{"formula": "tetragonal Mo2N3Ti2", "sg": "I4/mmm, No. 139", "xc": "PET-OMat-S (machine-learned potential)", "remark": "without LO-TO splitting", "ω_max(Γ) [cm^-1]": 643}
{"formula": "InAl3P3Sb", "sg": "P3m1", "xc": "r2SCAN", "remark": "without LO-TO splitting", "ω_max(Γ) [cm^-1]": 451}